Computed values

When K2Mn3O7 (space group P-1) is calculated with r2SCAN+U, the nearest neighbours (Mn–O) is 1.83 Å and the nearest neighbours (K–O) is 2.53 Å. We ran r²SCAN on Zr3Ir2PdZnIn2 (space group Amm2) and found that its nearest neighbours (Pd–Zn) is 2.55 Å, its nearest neighbours (Pd–In) is 2.68 Å, its nearest neighbours (Ir–Zn) is 2.71 Å and its nearest neighbours (Zr–Ir) is 2.77 Å. We ran r²SCAN on Cs3KAg2F9 (space group P-3m1) and found that its nearest neighbours (Ag–F) is 2.11 Å, its nearest neighbours (K–F) is 2.51 Å and its nearest neighbours (Cs–F) is 3.12 Å. When C10H12F8 (space group P21/c) is calculated with r2SCAN+rVV10, the nearest neighbours (C–H) is 1.09 Å, the nearest neighbours (C–F) is 1.35 Å and the nearest neighbours (C–C) is 1.52 Å.